Task: estimate the r2SCAN result for TiZrN2 (I41/amd) (spin-orbit: if heavy).
Answer: logarithmic mean energy of the phonons that couple in r2SCAN, with any correction for spin-orbit coupling 24.1 meV, London penetration depth without defects 37 nm, coherence length without defects in r2SCAN, with any correction for spin-orbit coupling 28 nm, spread of the superconducting gap over the Fermi surface in r2SCAN, with any correction for spin-orbit coupling 32 % and product of λ and the phonons' mean square energy in r2SCAN, with any correction for spin-orbit coupling 1143 meV²

Q: What does r2SCAN give for ZrScLaBaO6 (Pc)?
A: The volume is 14.1 Å³/atom.

Task: estimate the r²SCAN+rVV10 result for Ni2RuIr2 (C2/m).
Answer: ratio of the second-greatest to the greatest of the three principal plasma energies 0.93, share of sunlight that a flat surface absorbs 24 %, transmittance of daylight through a film 10 nm thick 8 %, plasmonic quality −ε1/ε2 at 633 nm 0.45, reflectance at 633 nm 75 % and contrast of the reflectance between polarisations at 633 nm 2 points

Task: estimate the r2SCAN result for FeCuSe2 (I-42d).
Answer: net magnetic moment 0.00 μB/atom

Task: estimate the HSEsol result for Al2GaN3 (Pnnm).
Answer: net magnetic moment 0.00 μB/atom

Q: What does r2SCAN give for the (110) face of Cd3Li2SiTe3S3 (P1)?
A: The surface energy is 0.32 J/m2.

Q: What does r2SCAN give for WRuSi (Pnma)?
A: The formation energy is -0.30 eV/atom.

Q: What does r²SCAN+D4 give for Bi3Pb (R-3m)?
A: The density is 10.15 g/cm³, the energy above competing phases is 46 meV/atom and the states at Fermi level is 0.57 per eV per atom.